First-principles data

Q: What does r2SCAN meta-GGA give for RaGeO3 [P2_12_12_1]?
A: The ΔEf is -2.4 eV/atom.